HSE06 predicts that SrMgSn2Se4 in Cmmm ((100) in-plane biaxial strain of +1.5%) has a computed band gap of 0.00 eV. MACE-MPA-0 (machine-learned potential) gives Sc4Mn2Fe2Si3Ge in Pm ((010) in-plane biaxial strain of +1.5%) (remark: doubtful: it relaxed to a cell whose proportions differ from the given one's by over 8%) a volume of 15.6 Å³/atom. PET-OMAD-S (machine-learned potential) predicts that ordered ScSe0.2S0.8 in Immm (uniaxially strained by -0.5% along [100]) has an energy relative to the unstrained cell of 0.134 meV/atom and a uniaxial stress, positive in tension of -0.489 GPa. MACE-MPA-0 (machine-learned potential) gives BaCu2P2 in P4/nmm (+1.5% biaxial strain in the (001) plane) an energy relative to the unstrained cell of 3.128 meV/atom and a mean in-plane stress, positive in tension of 1.782 GPa. SCAN+rVV10 gives ZrSn3Se8 in P-3m1 a formation energy of -0.60 eV/atom. r2SCAN gives NbRuFeIn in F-43m a density of 10.01 g/cm³, a mean distance to the nearest neighbour of 2.698 Å, a lattice constant a of 6.231 Å and a mean distance from the Nb site to its 8 nearest neighbours of 2.698 Å. PBEsol+D3(BJ) gives In2Al2PAs3 in Cmm2 ((001) in-plane biaxial strain of -1.5%) an energy relative to the unstrained cell of 3.426 meV/atom and a mean in-plane stress, positive in tension of -1.483 GPa. r2SCAN-L predicts that Sc2PdNi3Al2 in P3m1 (remark: doubtful: it includes the strain energy of another functional's geometry) has a formation energy of -0.65 eV/atom. PBEsol gives AgHF2 in P63/mmc ((0001) in-plane biaxial strain of +2.4%) a computed band gap of 1.39 eV. TM gives Ti6CSe2 in C2/m a volume of 14.7 Å³/atom. PET-OMat-S (machine-learned potential) predicts that FeAu5 in Cmmm (remark: not the ground state) has a volume of 17.2 Å³/atom. MACE-MPA-0 (machine-learned potential) predicts that Sr4In2C in I41/amd has a volume of 31.8 Å³/atom. HSE06 predicts that MgCd6ZnS8 in P-42m has a lattice constant a of 5.798 Å, a lattice constant c of 11.61 Å, a density of 4.345 g/cm³, a mean distance to the nearest neighbour of 2.463 Å, a shortest distance from S to its first shell of neighbours of 2.372 Å and a longest distance from S to its first shell of neighbours of 2.549 Å. rev-vdW-DF2 gives ScPS4 in P-1 ((001) in-plane biaxial strain of -1.5%) a computed smallest direct gap of 1.695 eV. HSE06 predicts that LaAuSe2 in Pc has a volume of 32.2 Å³/atom. LDA (VWN) gives InGa2 in I4/mmm (+1% biaxial strain in the (001) plane) a density of states within about 0.2 eV of the Fermi level of 0.424 states/eV per atom and a mean Fermi velocity of 12.95 10⁵ m/s. rev-vdW-DF2 predicts that Mo3SSe5 in Cm ((001) in-plane biaxial strain of +1.5%) has a volume of 20.6 Å³/atom. PBEsol predicts that PtNi4Zn in Cmmm (treated as non-magnetic) has a volume of 11.6 Å³/atom. PBEsol gives TiCoBi in F-43m a formation energy of -0.36 eV/atom. PET-OMat-S (machine-learned potential) predicts that LaCoAl6 in P4/mmm (fixed LaCoGa6 cell) has a bulk modulus of 86 GPa. PBEsol gives CsAlTe2 in Ama2 a volume of 44.2 Å³/atom. r2SCAN gives Nb2VNi in Ama2 a density of states within about 0.2 eV of the Fermi level of 1.283 states/eV per atom. HSE06 predicts that Ge2ZrF8 in C2/m has a computed band gap of 5.55 eV. r2SCAN predicts that FeS2I in C2/m (+3% biaxial strain in the (001) plane) has a computed band gap of 0.00 eV. HSE06 predicts that Ti2RuNiBi2 in I-42d has a density of 9.805 g/cm³, a mean distance to the nearest neighbour of 2.593 Å, a lattice constant a of 6.117 Å, a lattice constant c of 12.19 Å and a mean distance from the Ti site to its 4 nearest neighbours of 2.647 Å. SCAN gives InGaAlAs3 in P3m1 a volume of 24.5 Å³/atom. PET-OMAD-S (machine-learned potential) predicts that Ta6ZnAu in P4/mmm has a shear modulus (Hill average) of 54.89 GPa, a Young's modulus (Hill average) of 149.5 GPa, an elastic constant C11 of 222.1 GPa, an elastic constant C12 of 187.4 GPa, an elastic constant C13 of 138.8 GPa and an elastic constant C33 of 246.5 GPa. M08-SO gives SrHfSe3 in Cmcm a computed band gap of 3.25 eV. r2SCAN predicts that Cu3IrGa8 in Pm-3m (remark: doubtful) has a density of states within about 0.4 eV of the Fermi level of 0.367 states/eV per atom. GW (G0W0 from r2SCAN) gives ordered Mg0.8Zn0.2S in R3m (uniaxially strained by -1.5% along [11-20]) a computed smallest direct gap of 4.433 eV. HSE06+D3(BJ) predicts that C14N2H6SeS in P1 (at p = 6 GPa) has a computed band gap of 1.93 eV. LDA predicts that NbNi2Al8 in Immm ((100) in-plane biaxial strain of +1.5%) (remark: doubtful: the average over energy may be far from the value at the Fermi level itself, and can even change the other way) has a density of states within about 0.4 eV of the Fermi level of 0.320 states/eV per atom.